{"compound": "clean (100)-oriented TiC surface", "system": "reaction [C4H9S]* + Ru(EtCp)2 → EtCp* + [C4H9S]Ru(EtCp) (Ru(EtCp)2 = bis(ethylcyclopentadienyl)ruthenium) at a full inhibitor layer of butanethiol (bound by BuSH → C4H9S* + H*; 2.5 per nm²), less one molecule per cell,, 1.21 nm² cell, gas at 10 Pa", "method": "transition-state theory on optB88-vdW//r2SCAN+rVV10", "remark": "not checked against measurements; no saddle was found; the products lie above the transition state; with estimated vibrations", "log10 of the reaction probability per collision (250 °C)": -18.2}
{"compound": "clean (110) surface of molybdenum", "system": "reaction MoF6 → MoF4* + F* + F* at a full inhibitor layer of bis(dimethylamino)dimethylsilane (bound by SiMe2(NMe2)2 → SiC6H17N2* + ½ H2; 2.0 per nm²), 1.54 nm² cell, gas at 10 Pa", "method": "transition-state theory on r2SCAN+rVV10", "remark": "not checked against measurements; an upper limit; the inhibitors move aside, over an unknown barrier; with estimated vibrations", "log10 of the reaction probability per collision (400 °C)": 0.0}
{"compound": "amorphous SiO2 with 4.1 OH per nm²", "system": "reaction [C4H9O3P]H* + Ru(EtCp)(dmpd) → [C4H9O3P]Ru(EtCp)* + Hdmpd (Ru(EtCp)(dmpd) = (2,4-dimethylpentadienyl)(ethylcyclopentadienyl)ruthenium) at a full inhibitor layer of butylphosphonic acid (bound by BuPO3H2 + OH* → PC4H10O3* + H2O; 3.4 per nm²), 1.45 nm² cell, gas at 10 Pa", "method": "transition-state theory on optB88-vdW//r2SCAN+rVV10", "remark": "not checked against measurements; a higher saddle may lie on the way; an unconfirmed saddle; one patch of a glass that a learned potential made; the slab has a lower form; with estimated vibrations", "log10 of the reaction probability per collision (250 °C)": -10.0}
{"compound": "bare Ru(0001)", "system": "reaction Mn(EtCp)2 → C14H17Mn* + H* (by C-H scission; Mn(EtCp)2 = bis(ethylcyclopentadienyl)manganese), 1.01 nm² cell, gas at 10 Pa", "method": "transition-state theory on rev-vdW-DF2//r2SCAN+rVV10", "remark": "this method missed its lab check on sticking probabilities; crowded by its periodic images; the gas's spin state is unsure", "log10 of the reaction probability per collision (250 °C)": 0.0}
{"compound": "distorted cubic TaN(100), bare", "system": "reaction MoO2(acac)2 → C10H13MoO6* + H* (by C-H scission, on the surface's metal atoms; MoO2(acac)2 = bis(acetylacetonato)dioxomolybdenum), 1.54 nm² cell, gas at 10 Pa", "method": "transition-state theory on rev-vdW-DF2//r2SCAN+rVV10", "remark": "this method missed its lab check on sticking probabilities; a structure isn't fully relaxed; crowded by its periodic images; its electronic state is in doubt; other bonds change too; the ideal slab's distortion is peculiar to this cell", "log10 of the reaction probability per collision (250 °C)": 0.0}
{"compound": "clean (100)-oriented TiN surface", "system": "reaction C4H7O* + H2O → butanal + OH* at a full inhibitor layer of butanal (bound by butanal → C4H7O* + ½ H2; 5.6 per nm²), 1.78 nm² cell, gas at 10 Pa", "method": "transition-state theory on optB88-vdW//r2SCAN+rVV10", "remark": "r2SCAN+rVV10 missed its lab check on layers' densities and losses", "log10 of the reaction probability per collision (250 °C)": -0.1}
{"compound": "amorphous HfO2 with 6.7 OH per nm²", "system": "reaction C6H4N3* + H2O → benzotriazole + OH* at a full inhibitor layer of benzotriazole (bound by benzotriazole + OH* → C6H4N3* + H2O; 4.2 per nm²), 1.19 nm² cell, gas at 10 Pa", "method": "transition-state theory on r2SCAN+rVV10", "remark": "this method missed its lab check on layers' densities and losses; one patch of a glass that a learned potential made", "log10 of the reaction probability per collision (250 °C)": -0.5}
{"compound": "clean (110) surface of tungsten", "system": "reaction W-[C4H11Si]* + MoCl5 → W-MoCl4* + [C4H11Si]Cl at a full inhibitor layer of butylsilane (bound by SiH3(nBu) → SiC4H11* + ½ H2; 4.7 per nm²), 1.48 nm² cell, gas at 10 Pa", "method": "transition-state theory on r2SCAN+rVV10", "remark": "not checked against measurements; from a constrained structure, not a true saddle; the top is only an upper limit; the top may be a constrained point on the way into the layer; with estimated vibrations", "log10 of the reaction probability per collision (400 °C)": -1.1}